According to DFT (r2SCAN), monoclinic AlCe₃ has a Ce–Ce nearest-neighbor distance of 2.77 Å and a Ce–Al nearest-neighbor distance of 3.11 Å. At the DFT (r2SCAN) level, Al₃Ba₂Si₂ (C2/m) shows an Al–Si nearest-neighbor distance of 2.51 Å, an Al–Al nearest-neighbor distance of 2.57 Å and a Ba–Si nearest-neighbor distance of 3.40 Å.